[HISS] near-interfacial V_Si center in a SiO₂-on-Si(110) stack, d = 2.9 Å into Si from interface 1, 4 bonded Si neighbours (remark: one site in one model; a nearby site is lower; a lower state of another sort isn't counted; the same calculation in HSE06 missed its lab check): (+1/0) charge transition level above the Si VBM = 0.16 eV